Simulation summary

* Ba₄MgSbO₈ in Cmmm, No. 65, 121Sb Mössbauer parameters: r2SCAN meta-GGA Mössbauer quadrupole coupling of antimony -0.56 mm/s, antimony electric field gradient (V_zz) 1.28 ×10²¹ V/m², EFG asymmetry parameter η at the Sb site 0.34
* La₆OsO₁₂ in R-3, No. 148, 189Os Mössbauer parameters: r2SCAN meta-GGA Mössbauer quadrupole coupling of osmium -11.65 mm/s, osmium electric field gradient (V_zz) -16.4 ×10²¹ V/m², EFG asymmetry parameter η at the Os site 0.81
* Na₂AgOsCl₈ in P2/m, No. 10, 189Os Mössbauer parameters: r2SCAN+rVV10 Mössbauer quadrupole coupling of osmium 14.27 mm/s, osmium electric field gradient (V_zz) 20.0 ×10²¹ V/m², EFG asymmetry parameter η at the Os site 0.05
* Rb₃OsH₇ in Fmm2, No. 42, 189Os Mössbauer parameters: r2SCAN meta-GGA Mössbauer quadrupole coupling of osmium -9.98 mm/s, osmium electric field gradient (V_zz) -14.0 ×10²¹ V/m², EFG asymmetry parameter η at the Os site 0.10
* OsC6N4H8Cl4 in P-1, 189Os Mössbauer spectrum: r2SCAN+rVV10 Mössbauer quadrupole coupling of osmium 34.60 mm/s, osmium electric field gradient (V_zz) 48.6 ×10²¹ V/m², EFG asymmetry parameter η at the Os site 0.74
* Li2PbOsCl8 in P-1, 189Os Mössbauer spectrum: r2SCAN+rVV10 Mössbauer quadrupole coupling of osmium 18.78 mm/s, osmium electric field gradient (V_zz) 26.4 ×10²¹ V/m², EFG asymmetry parameter η at the Os site 0.76
* Ca₂RuOsO₆ in P2₁/m, No. 11, 189Os Mössbauer parameters: r2SCAN meta-GGA Mössbauer quadrupole coupling of osmium 6.08 mm/s, osmium electric field gradient (V_zz) 8.53 ×10²¹ V/m², EFG asymmetry parameter η at the Os site 0.63
* Ta₂OsB₂ in P4/mnc, No. 128, 189Os Mössbauer parameters: r2SCAN meta-GGA Mössbauer quadrupole coupling of osmium -4.92 mm/s, osmium electric field gradient (V_zz) -6.91 ×10²¹ V/m², EFG asymmetry parameter η at the Os site 0.00
* LiY₂OsO₆ in P2₁/c, No. 14, 189Os Mössbauer parameters: r2SCAN meta-GGA Mössbauer quadrupole coupling of osmium 2.37 mm/s, osmium electric field gradient (V_zz) 3.33 ×10²¹ V/m²
* Gd₆OsO₁₂ in R-3, No. 148, 189Os Mössbauer parameters: r2SCAN meta-GGA Mössbauer quadrupole coupling of osmium -11.93 mm/s, osmium electric field gradient (V_zz) -16.8 ×10²¹ V/m², EFG asymmetry parameter η at the Os site 0.90